{"formula": "Mo(110) surface with a 1/2 ML (2×1) oxygen overlayer in threefold sites", "case": "surface Mo atom (bonded to O and 10 Mo, and to O of the adsorbate; 1.1 Å below the adsorbate-free surface's top heavy atom) beside intact adsorbed HCOOH, coverage 0.89 per nm²", "xc": "r2SCAN+rVV10", "remark": "at best metastable, as a reacted form is lower", "Mo–O bond length [Å]": 2.12, "shortest Mo–Mo bond [Å]": 2.61, "maximum bond distance r_max(Mo–Mo) [Å]": 3.18, "surface–adsorbate Mo–O bond length [Å]": 2.20}